First-principles data

According to DFT-PBE, BiNb2SbS4 in P-3m1, No. 164 (+1% biaxial strain in the (0001) plane, other dimensions held) has an average nearest-neighbor distance ⟨d_NN⟩ of 2.579 angstrom, a minimum first-shell distance around Sb of 2.782 angstrom and a maximum first-shell bond length around antimony of 2.782 angstrom.
According to DFT-PBE, YSc2N3 in P-3m1, No. 164 has a ΔH_f of -1.81 eV atom⁻¹.